C₁₅H₁₄N₂OSe (No. 2); r2SCAN+rVV10; density-of-states mass of conduction electrons: 5.4 mₑ; electron effective density of states (Nc) at 300 K: 3.1e+20 per cm³; energy offset of the second conduction band from the first: 0.00 eV; hole mass: 7.7 mₑ; density of states effective mass of holes: 7.9 mₑ; effective density of states at the valence band edge at 300 K: 5.6e+20 per cm³